DFT results

Within HSE06 hybrid DFT, the ScNiC₂(100) surface [P4/nmm] (6.7 Å thick layer) is found to have an E_vac − E_F of 3.72 eV.
The (010) surface of SrInSn4 [Immm] (7.0 Å film) was studied in r2SCAN meta-GGA (remark: doubtful), where its E_vac − E_F equals 3.97 eV.
Within DFT (PBEsol), the point defect V_Sb× in a sheet of InSbSe₃ (supercell of 20 atoms) (remark: doubtful) is found to have an E_vac − E_F of 5.63 eV.
Within HSE06 hybrid DFT, the ScPtNiGa(11-20) surface [P-6m2] (10.4 Å thick layer) is found to have an E_vac − E_F of 4.21 eV.
Within DFT (PBEsol), a (100)-oriented film of MgSnP (around 9 Å in thickness, indices relative to the ordered structure's axes, outermost Mg exchanged for Cd) is found to have an E_vac − E_F of 4.03 eV.
Within DFT-LDA, a (100)-oriented film of CrRh₃ (≈8-Å-thick layer) is found to have an E_vac − E_F of 4.98 eV.
Within DFT (PBEsol), the Fe₂CoPdNi₂(100) surface [C2/m] (15.1 Å thick layer) is found to have an E_vac − E_F of 4.42 eV.
Within HSE06 hybrid DFT, the TiNbMo₄Ru₂(11-20) surface [R-3m] (8.8 Å thick layer) is found to have an E_vac − E_F of 4.60 eV.